{"formula": "tetragonal Mg4HgS5", "sg": "I-4", "xc": "PBEsol", "mean electron effective mass [m_e]": 0.26}
{"formula": "Cu6SnMoS8", "sg": "F-43m", "case": "+1.8% shear strain between [110] and [001]", "xc": "PBEsol", "mean electron effective mass [m_e]": 0.15}
{"formula": "orthorhombic Cs4Ge2Cl4IBr3", "sg": "Amm2", "xc": "MGGAC", "mean electron effective mass [m_e]": 0.32}
{"formula": "trigonal RhTeBr", "sg": "P3m1", "xc": "vdW-DF2", "mean electron effective mass [m_e]": 0.87}
{"formula": "Mg3Nb2O8", "sg": "C2/m", "xc": "mBJ", "mean electron effective mass [m_e]": 3.44}
{"formula": "trigonal PtSnTiS6", "sg": "P-31c", "xc": "SCAN+rVV10", "mean electron effective mass [m_e]": 1.07}
{"formula": "La2Y3ScO9", "sg": "P3m1", "xc": "MS1", "mean electron effective mass [m_e]": 1.59}
{"formula": "γ-TeO2", "sg": "P212121", "case": "+4.5% shear strain between [010] and [100]", "xc": "HSE06", "mean electron effective mass [m_e]": 0.69}
{"formula": "Cd2ZnSSe2", "sg": "Cmc21", "case": "+2.4% uniaxial strain along [100]", "xc": "r2SCAN", "mean electron effective mass [m_e]": 0.13}
{"formula": "orthorhombic dimagnesium tricarbide", "sg": "Pnnm", "xc": "LMBJ", "mean electron effective mass [m_e]": 0.52}
{"formula": "orthorhombic PbAgI3", "sg": "Cmcm", "xc": "r2SCAN", "mean electron effective mass [m_e]": 0.42}
{"formula": "rhombohedral CClN", "sg": "R3m", "xc": "HSE06+D3", "mean electron effective mass [m_e]": 1.06}